{"formula": "clean Ru(0001)", "case": "C atom (bonded to 3 H and Al, and to Ru of the surface; one of 2 alike) of intact adsorbed AlMe2(OiPr), θ = 0.99 nm⁻²", "xc": "r2SCAN+rVV10", "remark": "at best metastable, as a reacted form is lower", "shortest bond length C-H [Å]": 1.09, "longest bond length C-H [Å]": 1.11, "bond length C-Al [Å]": 2.00, "bond length C-Ru (to the surface) [Å]": 2.54, "height above the adsorbate-free surface's top heavy atom [Å]": 2.6}
{"formula": "amorphous SiO₂ surface at a coverage of 4.1 OH per nm²", "case": "C atom (in C9H24HfN3; bonded to 3 H and C; one of 3 alike) of the adsorbed product of the step O-H* + Hf(NEtMe)4 → O-Hf(NEtMe)3* + HNEtMe, θ = 0.69 nm⁻²", "xc": "r2SCAN+rVV10", "remark": "one small patch, and a learned potential made the glass; the surface is metastable, as it has a lower form; the product may have lower forms", "shortest bond length C-H [Å]": 1.09, "longest bond length C-H [Å]": 1.10, "bond length C-C [Å]": 1.52, "height above the adsorbate-free surface's top heavy atom [Å]": 1.3}
{"formula": "clean Mo(110)", "case": "C atom (in C5H13O2Si; bonded to 2 H, C and Si) of reacted Si(nPr)(OMe)3 (split into C5H13O2Si (on Mo) and CH3O (on Mo)), θ = 0.65 nm⁻²", "xc": "r2SCAN+rVV10", "remark": "other products may be lower", "shortest bond length C-H [Å]": 1.10, "longest bond length C-H [Å]": 1.14, "bond length C-C [Å]": 1.53, "bond length C-Si [Å]": 1.91, "height above the adsorbate-free surface's top heavy atom [Å]": 2.7}